Computed values

Compound & Method & Remark & Result \\
\hline
ring cleavage of surface-bound cyclo[CCH(O)CCHCHCH] to give the open-chain species CCHCHCHCCHO* on Mo(111) & r2SCAN+rVV10//rev-vdW-DF2 & the same calculation in rev-vdW-DF2 missed its lab check & energy barrier for the surface reaction from the adsorbed initial state 0.93 eV \\
loss of one O atom from adsorbed HCOOH to the Ru(0001) surface, leaving CHOH* and O* & rev-vdW-DF2 & this method missed its lab check & energy barrier for the surface reaction from the adsorbed initial state 0.59 eV; transition-state energy referenced to the vapour-phase reactant -0.25 eV \\
the reaction BHCl2* → BCl2* + H* on Ir(111) & optB88-vdW//rev-vdW-DF2 & the same calculation in rev-vdW-DF2 missed its lab check; the saddle is mainly another motion than the bond's breaking & energy barrier for the surface reaction from the adsorbed initial state 0.24 eV; transition-state energy referenced to the vapour-phase reactant -1.01 eV \\
the reaction SiHBr2* → SiHBr* + Br* on Si/Ti-terminated C54-TiSi2(131) (axes a < b < c) & rev-vdW-DF2 & this method missed its lab check & energy barrier for the surface reaction from the adsorbed initial state 0.04 eV \\
loss of one F atom from adsorbed POF$_3$ to the Rh(211) surface, leaving PF$_2$O* and F* & optB88-vdW//rev-vdW-DF2 & the same calculation in rev-vdW-DF2 missed its lab check & energy barrier for the surface reaction from the adsorbed initial state 0.16 eV; transition-state energy referenced to the vapour-phase reactant -0.73 eV \\
CH$_3$CCHCCH$_2$* → CH$_2$CCHCCH$_2$* + H* on Ni/Si-terminated NiSi(111) & r2SCAN+rVV10//rev-vdW-DF2 & the same calculation in rev-vdW-DF2 missed its lab check & energy barrier for the surface reaction from the adsorbed initial state 1.08 eV \\